Calculated properties

compound; system; method; remark; result
bare Ta(110) slab; "surface Ta atom (bonded to H and 10 Ta, and to 2 C of the adsorbate; 0.1 Å above the adsorbate-free surface's top heavy atom) beside intact adsorbed acetylacetone (enol), coverage 0.81 per nm²"; r2SCAN ΔSCF on r2SCAN+rVV10 geometries; its lab check passed, but had no case like this; "core-level Ta 4f7/2 binding energy (from the Fermi level, calibrated to one measured line) 22.18 eV; core-level Ta 4f7/2 binding-energy shift (relative to the substrate's own line) 0.61 eV; initial-state part of the Ta 4f7/2 shift (relative to the substrate's own line) 0.65 eV; final-state (screening) part of the Ta 4f7/2 shift (relative to the substrate's own line) -0.04 eV"
bare cubic TaN(100), distorted; "surface Ta atom (bonded to 5 N, and to Cl of the adsorbate; 0.5 Å below the adsorbate-free surface's top heavy atom) beside adsorbed atomic Cl, coverage 0.65 per nm²"; PBEsol ΔSCF on r2SCAN+rVV10 geometries; "its lab check passed, but had no case like this; the thin slab distorts; the surface is metastable, as it has a lower form; the slab is probably too thin, so it may be 0.4 eV off; its calibration, in a metal, may not carry over"; core-level Ta 4f7/2 binding energy (from the Fermi level, calibrated to one measured line) 23.85 eV